First-principles data

Within r2SCAN meta-GGA, P on N's site next to interstitial F in wurtzite GaN [P63mc] (in its lowest form at each charge) (remark: not checked against measurements) is found to have a lowest diagonal component of the elastic dipole tensor in its principal axes, for charge state +3 and a Fermi level at the valence band edge (positive if it swells the crystal) of 19.4 eV, a P2 (principal elastic dipole components ordered P1 ≤ P2 ≤ P3, positive = expansive), q = +3, EF = E_VBM of 33.9 eV and a maximum eigenvalue of the elastic dipole tensor Pij for q = +3 and EF = E_VBM (positive = expansive) of 46.0 eV.
Within transition-state theory on rev-vdW-DF2//r²SCAN+rVV10, the reaction Si-H* + MoO2Cl2 → Si-MoO2Cl* + HCl (ligand exchange on a hydrogen-ended surface) on Si(111) with each top-layer Si atom bearing one H (surface cell area 1.15 nm²) (remark: not checked against measurements) is found to have a log10 of the gas-surface reaction rate in s⁻¹ per free site at a reactant gas pressure of 1 Torr and 100 °C of -14.4, a log10 of the gas-surface reaction rate in s⁻¹ per free site at a reactant gas pressure of 1 Torr and 200 °C of -11.1, a log10 of the gas-surface reaction rate in s⁻¹ per free site at a reactant gas pressure of 1 Torr and 300 °C of -8.9, a log10 of the gas-surface reaction rate in s⁻¹ per free site at a reactant gas pressure of 1 Torr and 400 °C of -7.4, a log10 k_ads→TS (k in s⁻¹) at 100 °C of -6.0 and a log10 k_ads→TS (k in s⁻¹) at 200 °C of -2.1.